DFT results

RPBE//rev-vdW-DF2 run on dissociation of adsorbed MoOCl4 into adsorbed MoCl4 and O on Mo(321) (remark: this method puts whole depositions too far uphill) finished: reaction energy for separately adsorbed reactants and products = -0.64 eV
optB88-vdW//rev-vdW-DF2 run on the reaction CHCHCCH* + O* → CHCHCC* + OH* on Ru(10-15) (remark: not checked against measurements) finished: reaction energy for separately adsorbed reactants and products = 0.11 eV